First-principles data

## AgInS2 (P3m1)
r²SCAN+rVV10 results
nearest neighbours (In–S): 2.37 Å
nearest neighbours (Ag–S): 2.48 Å

## rhombohedral Sc$_3$MnNi$_8$ (R3m, No. 160)
r²SCAN results
mean Bader basin volume (Sc): 10.5 Å³
mean Bader basin volume (Mn): 13.2 Å³
mean Bader basin volume (Ni): 14.0 Å³

## monoclinic HgOsO$_4$ (C2/c, No. 15)
r²SCAN+rVV10 results
colour CIELAB (L*): 62
colour CIELAB (a*): 2
colour CIELAB (b*): 32
colour CIELAB (C*): 32

## NiZnAl4 (I41/amd)
r²SCAN results
reflectance (450 nm): 63 %
reflectance (550 nm): 40 %
reflectance (633 nm): 29 %
reflectance (650 nm): 29 %

## tetragonal Y$_2$NbIr$_4$Ge$_3$ (P$\bar{4}$m2, No. 115)
r²SCAN results
mean Bader basin volume (Y): 15.0 Å³
mean Bader basin volume (Nb): 14.5 Å³
mean Bader basin volume (Ir): 22.9 Å³
mean Bader basin volume (Ge): 15.1 Å³

## rhombohedral Pb$_4$SnTeS$_4$ (R3m, No. 160)
r²SCAN+rVV10 results
electron mass (in the ab plane): 0.18 m_e
electron mass (along c): 0.17 m_e

## Ti4AsSe5 (C2/m)
r²SCAN results
mean Bader charge (Ti): 1.60 e
mean Bader charge (As): -1.51 e
mean Bader charge (Se): -0.98 e

## monoclinic K$_5$Eu$_2$Si$_4$O$_{13}$F (P2$_1$/m, No. 11)
r²SCAN results
electron mass (along b): 15 m_e

## orthorhombic Ca$_3$IrGe$_3$ (Cmcm, No. 63)
r²SCAN results
states at the Fermi level per eV per atom of its element (Ca 3d): 0.28
states at the Fermi level per eV per atom of its element (Ir 5d): 0.66
states at the Fermi level per eV per atom of its element (Ge 4s): 0.014
states at the Fermi level per eV per atom of its element (Ge 4p): 0.39

## trigonal LaAu$_2$Ga$_2$Sn (P$\bar{3}$m1, No. 164)
r²SCAN results
volume: 21.7 Å³ per atom

## monoclinic RhAuAl$_2$ (Cm, No. 8)
r²SCAN results
colour CIELAB (L*): 75
colour CIELAB (a*): 1
colour CIELAB (b*): 1
colour CIELAB (C*): 2

## orthorhombic SrV$_3$O$_9$ (C222$_1$, No. 20)
r²SCAN results
bulk modulus: 29 GPa